Computed values

1. polar Pca2₁ phase of Hf₀.₅Zr₀.₅O₂ with 18.8 cat.% Ga and compensating vacancies on 4.69% of O sites, stress-free, one quasi-random Hf13Zr13Ga6O61 cell, lowest unconstrained path found for polarization reversal in 32 formula units: HSE06 on r2SCAN+rVV10 geometries theoretical band gap (at the transition state) 4.89 eV
2. polar orthorhombic (Pca21) ZrO₂ with Si on 6.25% of the cation sites, (111) film at -2% biaxial strain, one quasi-random Zr30Si2O64 cell, lowest unconstrained path found for polarization reversal in 32 formula units: HSE06 on r2SCAN+rVV10 geometries (remark: the polar phase is strongly distorted) theoretical band gap (at the transition state) 5.32 eV
3. monolayer GaSe-type AlS on a polar monolayer of CuInP2S6, √3×√3 on 1×1 cells, rotated by 30°, the polar layer strained to fit, the polar layer's dipole towards GaSe-type AlS, which lies on its side with the Cu: HSE06 on r2SCAN+rVV10 geometries (remark: not checked against measurements) theoretical band gap 2.60 eV
4. rutile TiO2 with 1 Ge for Ti in 8 formula units, (110) film at -2% biaxial strain, space group C2/m: HSE06 on r2SCAN+rVV10 geometries (remark: not checked against measurements; for one orientation of the dopants) theoretical band gap 3.55 eV
5. perovskite-phase SrHfO₃, (001) film at -3% biaxial strain, space group I4/mcm: HSE06 on r2SCAN+rVV10 geometries (remark: not checked against measurements) theoretical band gap 5.77 eV
6. polar orthorhombic (Pca21) Hf0.5Zr0.5O2 with Sc on 6.25% of the cation sites and compensating vacancies on 1.56% of the O sites, clamped to the polar phase's (111) plane at -1% biaxial strain, in its own lowest orientation, one quasi-random Hf15Zr15Sc2O63 cell: r2SCAN+rVV10 (remark: not checked against measurements) theoretical band gap (counting any defect levels) 3.88 eV
7. perovskite-phase BaSnO₃, (001) film at -1% biaxial strain, space group I4/mcm: DFT (PBEsol) (remark: not checked against measurements; functionals give different space groups) theoretical band gap 1.16 eV
8. polar Pca2₁ phase of ZrO₂ with 6.25 cat.% Sc and compensating vacancies on 1.56% of O sites, (111) film at 0% biaxial strain, one quasi-random Zr30Sc2O63 cell, lowest unconstrained path found for polarization reversal in 32 formula units: HSE06 on r2SCAN+rVV10 geometries theoretical band gap (at the transition state) 5.41 eV
9. antipolar orthorhombic (Pbca) Hf0.5Zr0.5O2 with Al on 6.25% of the cation sites and compensating vacancies on 1.56% of the O sites, clamped to the polar phase's (111) plane at +2% biaxial strain, in its own lowest orientation, one quasi-random Hf15Zr15Al2O63 cell: DFT (PBEsol) (remark: not checked against measurements) theoretical band gap (counting any defect levels) 3.77 eV
10. 8-layer WSe₂ with AbA BcB CaC AbA BcB CaC AbA BcB stacking, sites lettered from the bottom, anions in capitals: HSE06 on r2SCAN+rVV10 geometries (remark: not checked against measurements) theoretical band gap 1.47 eV
11. ferroelectric Pca21-phase HfO₂ with uncompensated V_O (1.56% of O sites), (111) film at 0% biaxial strain, Hf32O63 cell: DFT (PBEsol) (remark: not checked against measurements) theoretical band gap (counting any defect levels) 1.72 eV
12. rutile TiO2, (100) film strained 25% of the way to the lattice of SnO2, space group Pnn2: r2SCAN+rVV10 (remark: not checked against measurements) theoretical band gap 2.24 eV
13. polar orthorhombic (Pca21) ZrO₂ with Si on 6.25% of the cation sites, stress-free, one quasi-random Zr30Si2O64 cell, uniform polarization reversal with oxygen crossing the cation planes, through Pbcm: HSE06 on r2SCAN+rVV10 geometries theoretical band gap (at the transition state) 5.42 eV
14. wurtzite Zn₀.₆₇Mg₀.₃₃O doped with Zr (4.17% of cation sites), charge-compensated by cation vacancies (4.17% of cation sites), stress-free, one quasi-random Zn28Mg16Zr2O48 cell: hybrid DFT (HSE06) (remark: this method missed its lab check) theoretical band gap (counting any defect levels) 3.23 eV
15. single layer of SnS-type GeSe, at +2% biaxial strain, relaxed from a polar start: DFT (r2SCAN) (remark: not checked against measurements) theoretical band gap 1.99 eV
16. lanthanum- and gadolinium-doped Pca2_1 HfO₂ with the two dopants on 3.12% and 3.12% of the cation sites respectively and 1.56% of the O sites vacant for charge compensation, stress-free, one quasi-random Hf30LaGdO63 cell, uniform polarization reversal through the tetragonal structure: HSE06 on r2SCAN+rVV10 geometries (remark: the tetragonal structure is distorted; 4f levels left out) theoretical band gap (at the transition state) 5.55 eV